First-principles data

1. interstitial O in amorphous In-Zn oxide (In:Zn = 5:1), charge -1, with O bonded to Zn at 2.11 Å, In at 2.24 Å, In at 2.24 Å, In at 2.38 Å: r²SCAN (remark: a learned potential made the glass) Bader charge of that O -1.05 e
2. O interstitial in amorphous Ga-Zn-O (Ga:Zn = 1:2), Q = -1, O coordination: 1 × Ga at 1.95 Å, 2 × Zn at 2.02, 2.22 Å: r²SCAN (remark: a learned potential made the glass) Bader charge of that O -0.90 e
3. oxygen interstitial defect in amorphous In-Ga-Zn oxide of metal composition In:Ga:Zn = 10:1:1, charge -1, with O bonded to In at 2.17 Å, In at 2.20 Å, In at 2.28 Å, In at 2.61 Å: r²SCAN (remark: a learned potential made the glass) Bader charge of that O -1.06 e
4. O interstitial in amorphous In-Ga-O (In:Ga = 3:1), Q = -1, O coordination: 1 × Ga at 2.02 Å, 2 × In at 2.24, 2.38 Å: r²SCAN (remark: a learned potential made the glass) Bader charge of that O -0.94 e
5. oxygen interstitial defect in amorphous In-Ga-Zn oxide of metal composition In:Ga:Zn = 3:2:1, charge -1, with O bonded to Ga at 1.83 Å, Zn at 1.95 Å, In at 2.21 Å: r²SCAN (remark: a learned potential made the glass) Bader charge of that O -1.28 e
6. O_i in amorphous In2O3, charge -1, with O bonded to In at 2.13 Å, In at 2.19 Å, In at 2.39 Å, In at 2.39 Å: r²SCAN (remark: a learned potential made the glass) Bader charge of that O -1.06 e
7. O interstitial in amorphous In-Zn-O (In:Zn = 2:1), net charge -1, O-In bond distances: 2.12/2.22/2.33 Å: r²SCAN (remark: a learned potential made the glass) Bader charge of that O -1.07 e
8. O interstitial in amorphous In-Ga-O (In:Ga = 1:5), charge -1, with O bonded to Ga at 1.91 Å, Ga at 1.99 Å, Ga at 2.05 Å, Ga at 2.16 Å: r²SCAN (remark: a learned potential made the glass) Bader charge of that O -1.19 e
9. oxygen interstitial defect in amorphous In-Ga-Zn oxide of metal composition In:Ga:Zn = 4:1:1, charge -1, with O bonded to Ga at 1.92 Å, Zn at 2.03 Å, In at 2.14 Å: r²SCAN (remark: a learned potential made the glass) Bader charge of that O -1.09 e
10. O interstitial in amorphous In-Zn-O (In:Zn = 1:5), Q = -1, O coordination: 1 × Zn at 1.96 Å, 2 × In at 2.05, 2.16 Å: r²SCAN (remark: a learned potential made the glass; a lower form of another sort isn't counted) Bader charge of that O -1.12 e
11. oxygen interstitial defect in amorphous In-Ga-Zn oxide of metal composition In:Ga:Zn = 1:3:6, charge -1, with O bonded to Ga at 1.95 Å, Zn at 2.08 Å, In at 2.22 Å: r²SCAN (remark: a learned potential made the glass) Bader charge of that O -0.97 e
12. O interstitial in amorphous In-Ga-O (In:Ga = 1:1), defect charge state -1, first coordination shell of O: 2 Ga at 1.88 and 2.01 Å, 1 In at 2.25 Å: r²SCAN (remark: a learned potential made the glass) Bader charge of that O -1.10 e
13. O interstitial in amorphous In-Zn-O (In:Zn = 1:3), charge -1, with O bonded to Zn at 1.91 Å, Zn at 1.98 Å, Zn at 2.06 Å, Zn at 2.41 Å: r²SCAN (remark: a learned potential made the glass; a lower form of another sort isn't counted; the holes would rather be in the valence band) Bader charge of that O -0.98 e
14. interstitial O in amorphous In-Ga oxide (In:Ga = 2:1), charge -1, with O bonded to Ga at 1.99 Å, In at 2.12 Å, In at 2.15 Å: r²SCAN (remark: a learned potential made the glass) Bader charge of that O -1.07 e
15. oxygen interstitial defect in amorphous In-Ga-Zn oxide of metal composition In:Ga:Zn = 2:1:3, charge -1, with O bonded to Zn at 1.92 Å, Ga at 1.92 Å, Zn at 1.96 Å, Zn at 2.08 Å: r²SCAN (remark: a learned potential made the glass) Bader charge of that O -1.20 e
16. low-density a-InGaZnO4 (4.75 g/cm³) with interstitial O, Q = -1, O coordination: 1 × Zn at 2.04 Å, 2 × In at 2.10, 2.21 Å: r²SCAN (remark: a learned potential made the glass) Bader charge of that O -1.28 e